First-principles data

We ran DFT-HSE06 on KVO₂(TeO₄)·H₂O (space group P2₁/c, No. 14) and found that its formation energy from the elements is -1.46 eV atom⁻¹.

When cubic pyrochlore Sc₂Ge₂O₇ is calculated with r2SCAN0, the high-frequency relative permittivity is 3.88, the lowest optical phonon frequency ω_opt(Γ) is 35 cm⁻¹ and the top of the phonon spectrum at Γ with the LO–TO correction applied is 883 cm⁻¹.